Simulation summary

Calculations on Si-site-doped SiGe (F-43m) with 2.2×10²⁰ P atoms per cm³ (0.926% of that sublattice) (ordered alloy, periodic array of neutral dopants, at the undoped r2SCAN lattice, no spin-orbit coupling) with TASK on r²SCAN geometries (remark: not checked against measurements) yield an E_F − E_CBM of 0.097 eV. With r2SCAN, we obtain for an O vacancy (charge +1; the missing O was bonded to 2 In and 1 Ga; nearest metals Ga at 1.8 Å, In at 2.0 Å, In at 2.9 Å, In at 3.3 Å and Zn at 3.3 Å) in amorphous InGaZnO_x (In/Ga/Zn molar ratio 3/1/1) (remark: not checked against measurements; a learned potential made the glass; this form is never the stable one in HSE06) an overall ESR hyperfine broadening from In, Ga and H nuclei (standard deviation σ) of 209.7 mT, a second-moment width √M_2 of the full In, Ga and H ESR hyperfine envelope omitting the nucleus with the largest share of M_2 of 47.1 mT and a fractional spin participation ratio in a supercell of approximately 170 atoms of 0.057. With HISS, we obtain for Fe_{i} in 4H-silicon carbide (net spin 2 μB at charge +2 and 3 μB at charge +1, in a metastable form at charge +2) (remark: a lower electronic state was found; such barriers missed their lab check, and real ones can be far lower) a Marcus barrier for valence-band hole capture by the +1 charge state of 0.00 eV. Calculations on a rearranged form of amorphous SiO2 with free OH, after adsorbing 4.1 HF per nm² (1.45 nm² cell) with r²SCAN+rVV10 (remark: a rebuilt layer, which a real surface needn't reach; one patch of a glass that a learned potential made) yield a mean net atomic charge (Bader) of added F with 1 Si neighbours of -0.87 e and a d(F-Si), mean for added F bonded to 1 Si of 1.580 angstrom. With rev-vdW-DF2, we obtain for the reaction Rh(acac)(CO)2* → Rh(CO)2* + acac* on Rh(111) precovered with 10.2 H per nm² (1.57 nm² cell, acac: acetylacetonate) (remark: the barrier may be too high, as the path starts above the reactants' lowest state) a TS Rh···O distance (bond cleavage) of 3.03 angstrom, an imaginary frequency of the transition state (magnitude, rigid slab) of 52 1/cm, a q_ads(TS), net Bader charge of -0.72 e and a zero-point energy contribution to the forward activation barrier of -0.07 eV. Calculations on AlF2(NH2) → AlF(NH2) + F (gas phase) with CCSD(T)//ωB97X-D3(BJ) (remark: not checked against measurements) yield a bond dissociation energy D_0 of 6.82 eV. Calculations on an O atom (bonded to 2 Ga and 2 Zn; 3.07 Å from the defect) at interstitial H (charge -1; as a hydroxyl; nearest metals Zn at 2.5 Å, Zn at 2.6 Å, Ga at 2.7 Å, Zn at 2.8 Å and Ga at 3.2 Å) in a-InGaZnO4 (cooling rate 3 K/ps) with r2SCAN (remark: such values missed their lab check; a learned potential made the glass; metals trap two of the electrons, and in HSE06 such forms are almost never as stable as charge +1; includes a lasting rearrangement of the glass) yield a ¹⁷O QCC (C_Q) of 2.48 MHz and a quadrupolar asymmetry of 0.73. Calculations on wurtzite-structure Al0.67Sc0.33N containing 2.08 at.% calcium and 2.08 at.% titanium relative to total cations (stress-free, one quasi-random Al30Sc16TiCaN48 cell) with r²SCAN+rVV10 yield a cell volume divided by the number of cation sites of 23.30 Å^3, a lattice parameter ratio c/a of 1.521 and an average internal parameter u of 0.3971. Calculations on one impact of a neutral 50 eV Ar atom on (2×1)-reconstructed silicon (100) surface with one chlorine atom bonded to each dimer atom (incident at 75° from the normal, on a line that passes 1.52 Å from Cl 1.9 Å above the top and 0.90 Å from Cl 1.9 Å above the top, slab at 0 K, at the moment of the greatest force on the projectile) with RPBE on r²SCAN geometries (remark: not checked against measurements; one trajectory, not a mean) yield a potential energy with respect to the substrate at rest and the projectile at infinite separation of 6.19 eV. Calculations on TiO2 in the rutile structure with Gd on 1 of the Ti sites and F on 1 of the O sites in 8 formula units (lowest arrangement found, stress-free, space group P1, the ideal rutile cell's axes a ≤ b) with r²SCAN+rVV10 (remark: not checked against measurements; the cell is polar, so this may be a frozen ferroelectric's response; undoped rutile TiO2 comes out much too soft; includes local shifts around the defects) yield an ionic polarisation using formal charges of 4.1 μC/cm2. Calculations on cyclo[CCHCHCH(O)CHCH]* → cyclo[CCCHCH(O)CHCH]* + H* on Ru(10-15) with optB88-vdW//rev-vdW-DF2 (remark: not checked against measurements) yield a ΔE_rxn (species adsorbed separately) of 0.01 eV. Calculations on the reaction MoCl5 → MoCl4* + Cl* at a full inhibitor layer of pivalic acid (bound by tBuCOOH → C5H9O2* + ½ H2; 3.9 per nm²) on clean (100) surface of TiN (1.78 nm² cell) with rev-vdW-DF2//r²SCAN+rVV10 (remark: not checked against measurements; an unconfirmed saddle; the reference layer relaxed to a lower form) yield a transition-state energy relative to the separated reactants of 0.57 eV and an E_TS(inhibited) − E_TS(uninhibited), each at its best site of 5.40 eV.